Simulation summary

Q: What does r²SCAN+rVV10 give for the reaction O-H* + Ru(chd)(CO)3 → O-Ru(CO)3(chd·H)* (Ru(chd)(CO)3 = tricarbonyl(1,3-cyclohexadiene)ruthenium) on TiN(111), with a full layer of O in the places of the next N, and H on one O in three (0.93 nm² cell)?
A: The Bader net atomic charge of the reacting O at the saddle point is -1.29 e, the Bader net atomic charge of the reacting H at the saddle point is 0.41 e, the Bader net atomic charge of the reacting Ru at the saddle point is 0.92 e and the Bader net atomic charge of the reacting C at the saddle point is -0.30 e.

Task: estimate the r²SCAN+rVV10 result for the reaction Ru(dmbd)(CO)3 → Ru(dmbd)(CO)2* + CO (neutral ligand's displacement; dmbd = 2,3-dimethylbutadiene) on hydroxylated α-Al2O3(0001), with 15.3 bridging OH per nm² (1.37 nm² cell).
Answer: Bader net atomic charge on the reacting O atom, transition state -1.50 e, Bader net atomic charge on the reacting Ru atom, transition state 0.73 e and Bader net atomic charge on the reacting C atom, transition state 1.19 e

Q: What does r²SCAN+rVV10 give for the reaction OH* + N2H4 → NHNH2* + H2O (surface group's replacement) on amorphous InGaZnO4 with a surface OH density of 6.9 nm⁻² (in-plane supercell area of 1.16 nm²) (remark: one patch of a glass that a learned potential made; charges from the smooth valence density)?
A: The Bader atomic charge on the reacting O centre at the saddle point is -1.31 e, the Bader atomic charge on the reacting Ga centre at the saddle point is 1.88 e, the Bader atomic charge on the reacting N centre at the saddle point is -0.93 e and the Bader atomic charge on the reacting H centre at the saddle point is 0.58 e.

Q: What does r²SCAN+rVV10 give for the reaction O-H* + Ta(NMe2)5 → O-Ta(NMe2)4* + HNMe2 (Ta(NMe2)5 = pentakis(dimethylamido)tantalum) at a full inhibitor layer of bis(dimethylamino)dimethylsilane (bound by SiMe2(NMe2)2 + H* → SiC4H12N* + C2H7N; 2.1 per nm²) on amorphous SiO2 with 4.1 OH/nm² (A = 1.45 nm² per cell) (remark: an unconfirmed saddle; one patch of a glass that a learned potential made; the slab has a lower form)?
A: The Bader net atomic charge of the reacting O at the saddle point is -1.58 e, the Bader net atomic charge of the reacting H at the saddle point is 0.52 e, the Bader net atomic charge of the reacting Ta at the saddle point is 2.61 e and the Bader net atomic charge of the reacting N at the saddle point is -1.22 e.

Q: What does r²SCAN+rVV10 give for the reaction O-H* + HfCl4 → O-HfCl3* + HCl at a full inhibitor layer of butanethiol (bound by BuSH + OH* → C4H9S* + H2O; 3.3 per nm²), less one molecule per cell, on amorphous HfO2 with 6.7 OH/nm² (A = 1.19 nm² per cell) (remark: an unconfirmed saddle; one patch of a glass that a learned potential made)?
A: The Bader net atomic charge of the reacting O at the saddle point is -1.26 e, the Bader net atomic charge of the reacting H at the saddle point is 0.45 e, the Bader net atomic charge of the reacting Hf at the saddle point is 2.47 e and the Bader net atomic charge of the reacting Cl at the saddle point is -0.51 e.

Q: What does r²SCAN+rVV10 give for the reaction O-[C6H11]* + HfCl4 → O-HfCl3* + [C6H11]Cl at a full inhibitor layer of 3-hexyne (bound by hexyne + H* → C6H11*; 2.8 per nm²), less one molecule per cell, on Cu2O(100) slab with 5.6 bridge-bonded OH per nm² (native Cu oxide model) (A = 1.43 nm² per cell) (remark: a surface atom is drawn up, over an unknown barrier; an unconfirmed saddle; other bonds change too)?
A: The Bader net atomic charge of the reacting O at the saddle point is -1.12 e, the Bader net atomic charge of the reacting C at the saddle point is 0.18 e, the Bader net atomic charge of the reacting Hf at the saddle point is 2.41 e and the Bader net atomic charge of the reacting Cl at the saddle point is -0.17 e.

Task: estimate the r²SCAN+rVV10 result for the reaction Mo(CO)5* + H2 → Mo(CO)5(H2) (which leaves the surface) on amorphous WO3 with 4.1 OH per nm² (a model of tungsten's native oxide), carrying the product of Mo(CO)6 → Mo(CO)5* + CO (A = 1.46 nm² per cell) (remark: one patch of a glass that a learned potential made; the precursor's own reaction is doubtful).
Answer: Bader net atomic charge of the reacting O at the saddle point -0.92 e and Bader net atomic charge of the reacting Mo at the saddle point 1.42 e

Q: What does r²SCAN+rVV10 give for the reaction O-H* + RuCp2 → O-Ru(C5H5)* + CpH (RuCp2 = bis(cyclopentadienyl)ruthenium) on β-Si3N4(0001) with 6.0 OH/nm² and 6.0 NH/nm² (A = 1.50 nm² per cell) (remark: the slab has a lower form)?
A: The Bader net atomic charge of the reacting O at the saddle point is -1.58 e, the Bader net atomic charge of the reacting H at the saddle point is 0.14 e and the Bader net atomic charge of the reacting Ru at the saddle point is 0.80 e.

Q: What does r²SCAN+rVV10 give for the etch step *Ge + *OH + HF(g) → *Ge-F + H2O(g) (HF turning OH into H2O; once the site has reacted with 1 HF) on clean rutile GeO2(110) surface (surface area of 1.07 nm² per cell) (remark: sensitive to the slab's thickness)?
A: The QTAIM charge of the reacting O atom in the transition state is -1.25 e, the QTAIM charge of the reacting F atom in the transition state is -0.73 e and the QTAIM charge of the reacting H atom in the transition state is 0.69 e.

Task: estimate the r²SCAN+rVV10 result for the reaction O-H* + TiCl4 → O-TiCl3* + HCl (first ligand exchange) on hydroxylated wurtzite ZnO(10-10), with 3.0 terminal OH, 3.0 bridging OH and 3.0 H2O per nm² (A = 1.34 nm² per surface cell) (remark: other bonds change too).
Answer: Bader net atomic charge on the reacting O atom, transition state -1.15 e, Bader net atomic charge on the reacting H atom, transition state 0.43 e, Bader net atomic charge on the reacting Ti atom, transition state 2.17 e and Bader net atomic charge on the reacting Cl atom, transition state -0.50 e

Q: What does r²SCAN+rVV10 give for the reaction O-H* + Ru(dmpd)2 → O-Ru(dmpd)* + Hdmpd (Ru(dmpd)2 = bis(2,4-dimethylpentadienyl)ruthenium) on hydroxylated (-111) surface of monoclinic ZrO2, with 4.5 bridging OH groups per nm² (A = 1.33 nm² per cell)?
A: The Bader net atomic charge of the reacting O at the saddle point is -1.26 e, the Bader net atomic charge of the reacting H at the saddle point is 0.13 e and the Bader net atomic charge of the reacting Ru at the saddle point is 0.84 e.

Task: estimate the r²SCAN+rVV10 result for the reaction Mo(CO)6 → Mo(CO)5* + CO on OH-covered wurtzite CoO(0001) (5.7 bridging OH/nm²) as a model for the native oxide on Co (A = 1.40 nm² per cell).
Answer: Bader net atomic charge of the reacting O at the saddle point -1.22 e, Bader net atomic charge of the reacting Mo at the saddle point 1.48 e and Bader net atomic charge of the reacting C at the saddle point 0.83 e

Q: What does r²SCAN+rVV10 give for the reaction [C2H3O2]* + Ru(tmm)(CO)3 → [C2H3O2]Ru(tmm)(CO)2* + CO (Ru(tmm)(CO)3 = tricarbonyl(trimethylenemethane)ruthenium) at a full inhibitor layer of acetic acid (bound by AcOH → C2H3O2* + ½ H2; 7.6 per nm²), less one molecule per cell, on Ru (0001), bare (A = 1.57 nm² per cell) (remark: an unconfirmed saddle)?
A: The Bader net atomic charge of the reacting O at the saddle point is -1.24 e, the Bader net atomic charge of the reacting Ru at the saddle point is 0.91 e and the Bader net atomic charge of the reacting C at the saddle point is 1.11 e.

Task: estimate the r²SCAN+rVV10 result for the reaction RuCpEt(CO)2 → Ru(C5H5)Et(CO)* + CO (RuCpEt(CO)2 = dicarbonyl(cyclopentadienyl)(ethyl)ruthenium) on amorphous Ta2O5 with 4.7 OH per nm² (1.27 nm² cell) (remark: one patch of a glass that a learned potential made; the saddle may be that of another motion; the slab has a lower form).
Answer: Bader net atomic charge of the reacting O at the saddle point -1.23 e, Bader net atomic charge of the reacting Ru at the saddle point 0.79 e and Bader net atomic charge of the reacting C at the saddle point 1.16 e

Task: estimate the r²SCAN+rVV10 result for the reaction O-H* + O-InMe2* → (O)2InMe* + CH4 (later ligand exchange; following O-H* + InMe3 → O-InMe2* + CH4; the grafted In is bonded to one O and one OH of the surface) on hydroxylated rutile SnO2(110) with 4.7 terminal OH and 4.7 bridging OH per nm² (A = 1.29 nm² per surface cell) (remark: sensitive to the slab's thickness).
Answer: Bader net atomic charge on the reacting O atom, transition state -1.28 e, Bader net atomic charge on the reacting H atom, transition state 0.49 e, Bader net atomic charge on the reacting In atom, transition state 1.66 e and Bader net atomic charge on the reacting C atom, transition state -0.43 e

Task: estimate the r²SCAN+rVV10 result for the reaction MoCl5 → MoCl4* + Cl* at a full inhibitor layer of 3-hexyne (bound by hexyne + H* → C6H11*; 2.7 per nm²), less one molecule per cell, on amorphous TiO2 with 4.1 OH/nm² (A = 1.46 nm² per cell) (remark: an unconfirmed saddle; one patch of a glass that a learned potential made).
Answer: Bader net atomic charge of the reacting O at the saddle point -1.10 e, Bader net atomic charge of the reacting Ti at the saddle point 2.26 e, Bader net atomic charge of the reacting Mo at the saddle point 2.21 e and Bader net atomic charge of the reacting Cl at the saddle point -0.63 e

Task: estimate the r²SCAN+rVV10 result for the reaction O-H* + HfCl4 → O-HfCl3* + HCl (first ligand exchange) on OH- and H-covered AlN(10-10), each outermost Al bearing one OH and each outermost N one H (A = 0.93 nm² per surface cell).
Answer: Bader net atomic charge on the reacting O atom, transition state -1.46 e, Bader net atomic charge on the reacting H atom, transition state 0.56 e, Bader net atomic charge on the reacting Hf atom, transition state 2.54 e and Bader net atomic charge on the reacting Cl atom, transition state -0.70 e

Q: What does r²SCAN+rVV10 give for the reaction OMe* + H* → MeOH (ligand's removal by adsorbed hydrogen; following MeOH → OMe* + H*) on bare Ir(111) facet (A = 1.02 nm² per surface cell)?
A: The Bader net atomic charge on the reacting O atom, transition state is -0.98 e and the Bader net atomic charge on the reacting H atom, transition state is 0.21 e.